{"compound": "intact Al–O bond close to the Al2O3/GaN(0001) interface", "system": "1.1 Å into the amorphous Al2O3 from interface 2, the N face, (000-1), of GaN against Al2O3, total charge 0, reaction: among the atoms of Al-O + HF, a step that breaks Al-O and O-H and forms Al-O and O-H", "method": "HSE06", "remark": "one path at one site in one model; not checked against measurements", "initial-state energy relative to the isolated neutral site and gas-phase HF [eV]": 0.06, "final-state energy, E_FS, with the bare neutral site and HF in the gas phase as the energy zero [eV]": 0.44}
{"compound": "a-SiO2 (4.1 OH/nm²)", "system": "etch step (*O)SiF3 + HF(g) + iPrOH(g) → *OH + CH3(CH(CH3)(OH))(g) + SiF4(g) (HF breaking the last Si-O back bond, with iPrOH as the proton's relay; once the site has reacted with 2 HF), Si site with initial Si-F bond lengths of 1.56, 1.57 and 1.57 Å and Si-O of 1.60 Å, cleavage of the 1.60 Å bond, 1.45 nm² surface cell", "method": "rev-vdW-DF2//r²SCAN+rVV10", "remark": "not checked against measurements; one patch of a glass that a learned potential made; one site of one small amorphous model; the surface is metastable, as it has a lower form", "pre-reaction coadsorption energy of the two molecules (negative values indicate binding) [eV]": -1.31, "overall reaction energy (isolated reactants to isolated products) [eV]": -0.24, "final-state energy relative to the separated reactants (products still adsorbed) [eV]": -0.74, "E_des (both gaseous products together) [eV]": 0.50}
{"compound": "the reaction HCOOH* → HCO* + OH* on Mo(110) precovered with 3.6 PF3 per nm²", "system": "1.12 nm² cell", "method": "optB88-vdW//rev-vdW-DF2", "remark": "not checked against measurements", "reaction energy with each species adsorbed separately [eV]": -1.54}
{"compound": "non-crystalline In–Ga–Zn oxide with [In]:[Ga]:[Zn] = 1:3:6", "system": "O atom (bonded to 2 Ga and 1 Zn; 3.32 Å from the defect) at an O vacancy (charge +2; the missing O was bonded to 2 Ga and 2 Zn; nearest metals Zn at 2.1 Å, Ga at 2.5 Å, Zn at 2.5 Å, Ga at 3.3 Å and Ga at 3.3 Å)", "method": "r2SCAN", "remark": "such values missed their lab check; a learned potential made the glass; includes a lasting rearrangement of the glass", "¹⁷O quadrupole coupling constant (C_Q) [MHz]": 4.63, "EFG asymmetry parameter η": 0.67}
{"compound": "CH3CH(CH3)OH* → CH3C(CH3)OH* + H* on Cp-precovered Ir(111) (1.9 Cp/nm²)", "system": "1.61 nm² surface supercell", "method": "harmonic transition-state theory on r²SCAN+rVV10//rev-vdW-DF2", "remark": "the same calculation in rev-vdW-DF2 missed its lab check on clean surfaces' barriers; the layer has a lower arrangement that the search missed; may be too fast, as any rise to the separated fragments isn't counted", "lg(k_fwd/s⁻¹) at 200 °C": 5.7, "lg(k_fwd/s⁻¹) at 300 °C": 6.9, "lg(k_fwd/s⁻¹) at 400 °C": 7.8}
{"compound": "Cu substituting for Mo at the coincidence interface of tetragonal MoSi2(110) with O-terminated α-quartz SiO2(0001)", "system": "one solute atom per 1.59 nm², matched at 9:7 surface cells, rotated by 19°, SiO2 strained by 4.4% and 4%", "method": "PBEsol", "remark": "not checked against measurements; an idealized interface, with no sites tried inside the SiO2; the partner has distorted", "ΔE_seg for the lowest-energy segregation site, bulk MoSi2 substitutional reference (negative = attractive) [eV]": -2.98}
{"compound": "amorphous Zn2SiO4 network", "system": "reaction Zn-O + CH3OH → Zn-OCH3 + H-O of one molecule with one Zn-O bond, a single bond of length 1.94 Å selected for low TS energy, target Zn bound to 4 O, departing O bound to 1 Si plus 2 Zn at 91° and 164° from the bond", "method": "transition-state theory on r²SCAN+rVV10", "remark": "not checked against measurements; a learned potential made the glass; other bonds change too; includes the molecule's move from another atom, where it may react more easily; rough, as the saddle's unstable mode wasn't resolved; the attacked bond doesn't fully break; no tunnelling or back reaction", "pre-exponential factor including the ZPE term at 25 °C (log10 of the value in s⁻¹)": 14.0, "pre-exponential factor including the ZPE term at 400 °C (log10 of the value in s⁻¹)": 13.1, "pre-exponential factor including the ZPE term at 900 °C (log10 of the value in s⁻¹)": 12.8}
{"compound": "C54 TiSi2(001)/3C-SiC(111) (Si-terminated) coincidence interface with C at a substitutional Si site", "system": "1 solute per 0.59 nm², 3:7 surface-cell coincidence, twist 10.7°, SiC strain 1.6% and 1%, axes set so that a < b < c", "method": "r2SCAN", "remark": "not checked against measurements; an idealized interface, with no sites tried inside the SiC; includes a transfer of charge that parted faces wouldn't have", "free-surface segregation energy from its most stable form, off the lattice sites beside an empty Si site, in bulk TiSi2 (negative if bound) (solute on the SiC fracture surface) [eV]": -1.30}